DFT results

* Al4Sb3As [P-43m, No. 215], substitutional zirconium on the aluminum site, ordered alloy, chemical potentials referenced to the elemental phases: r2SCAN+rVV10 with HSE06 band edges (remark: not checked against measurements) formation energy for E_F in the middle of the band gap 0.84 eV, equilibrium charge state for a mid-gap Fermi level 1 e
* Si2CN4 [Aea2, No. 41], substitutional erbium on the silicon site, using elemental reference phases for the atomic chemical potentials: r2SCAN with HSE06 band edges (remark: not converged with the cell's size; the guest's 4f shell is frozen; not checked against measurements) formation energy for E_F in the middle of the band gap 0.09 eV, equilibrium charge state for a mid-gap Fermi level -1 e
* MgZnSe2 [P-4m2, No. 115], substitutional iron on the zinc site, ordered alloy, chemical potentials referenced to the elemental phases: r2SCAN+rVV10 with HSE06 band edges (remark: not checked against measurements) formation energy for E_F in the middle of the band gap 1.21 eV, equilibrium charge state for a mid-gap Fermi level 0.00 e
* BiSbTe3 [P2/m, No. 10], substitutional calcium on the antimony site, ordered alloy, chemical potentials referenced to the elemental phases: HSE06 hybrid DFT (remark: an unsure finite-size correction; not checked against measurements) formation energy for E_F in the middle of the band gap -3.19 eV, equilibrium charge state for a mid-gap Fermi level -1 e, defect formation energy of the -1 charge state for E_F at the valence band edge -2.87 eV
* Ga7AlAs8 [F-43m], interstitial Zn, an ordered alloy, with the pure elements as reservoirs: HSE06 hybrid DFT (remark: a lower state may be missing; not checked against measurements) formation energy for E_F in the middle of the band gap 2.23 eV, equilibrium charge state for a mid-gap Fermi level 2 e, defect formation energy of the +2 charge state for E_F at the valence band edge 0.74 eV, defect formation energy of the +1 charge state for E_F at the valence band edge 1.81 eV, defect formation energy of the 0 charge state for E_F at the valence band edge 2.90 eV
* zinc-blende CdTe, substitutional iridium on the cadmium site, using elemental reference phases for the atomic chemical potentials: rev-vdW-DF2 with HSE06 band edges (remark: not checked against measurements) formation energy for E_F in the middle of the band gap 3.10 eV, equilibrium charge state for a mid-gap Fermi level 0.00 e
* GaAl3P4 [P-43m, No. 215], interstitial lithium, ordered alloy, chemical potentials referenced to the elemental phases: r2SCAN with HSE06 band edges (remark: a lower state may be missing; not checked against measurements) formation energy for E_F in the middle of the band gap -0.53 eV, equilibrium charge state for a mid-gap Fermi level 1 e
* α-GeSe [Pnma, No. 62], substitutional gadolinium on the germanium site, using elemental reference phases for the atomic chemical potentials: rev-vdW-DF2 with HSE06 band edges (remark: not converged with the cell's size; the guest's 4f shell is frozen; not checked against measurements) formation energy for E_F in the middle of the band gap -3.21 eV, equilibrium charge state for a mid-gap Fermi level 1 e
* InAl3As4 [P-43m, No. 215], substitutional tantalum on the indium site, ordered alloy, chemical potentials referenced to the elemental phases: HSE06 hybrid DFT (remark: a hybrid suits this metal reservoir poorly; not checked against measurements) formation energy for E_F in the middle of the band gap 2.21 eV, equilibrium charge state for a mid-gap Fermi level 0.00 e, defect formation energy of the +2 charge state for E_F at the valence band edge 0.86 eV, defect formation energy of the +1 charge state for E_F at the valence band edge 1.26 eV, defect formation energy of the 0 charge state for E_F at the valence band edge 2.21 eV
* rock-salt PbSe, substitutional calcium on the lead site, using elemental reference phases for the atomic chemical potentials: rev-vdW-DF2 with HSE06 band edges (remark: not checked against measurements) formation energy for E_F in the middle of the band gap -2.98 eV, equilibrium charge state for a mid-gap Fermi level 0.00 e
* zinc-blende ZnS [F-43m], Cl on S's site, with the pure elements as reservoirs: rev-vdW-DF2 with HSE06 band edges (remark: not checked against measurements) formation energy for E_F in the middle of the band gap 0.10 eV, equilibrium charge state for a mid-gap Fermi level 1 e
* ZrSiO4 [I4_1/amd, No. 141], substitutional cerium on the zirconium site, using elemental reference phases for the atomic chemical potentials: HSE06 hybrid DFT (remark: a hybrid suits this metal reservoir poorly; not checked against measurements) formation energy for E_F in the middle of the band gap 0.28 eV, equilibrium charge state for a mid-gap Fermi level 0.00 e, defect formation energy of the 0 charge state for E_F at the valence band edge 0.28 eV, defect formation energy of the -1 charge state for E_F at the valence band edge 3.90 eV